{"formula": "adsorbed atomic N on an α-cristobalite SiO2(101) slab with 4.9 NH2 groups per nm²", "case": "coverage 0.61 per nm²", "xc": "r2SCAN+rVV10", "remark": "the surface is metastable, as it has a lower form; at best metastable, as a reacted form is lower in r2SCAN+rVV10", "min d(N–N) (adsorbate–substrate) [Å]": 1.43, "minimum H-bond length, surface N-H···N (H···acceptor distance) [Å]": 1.79}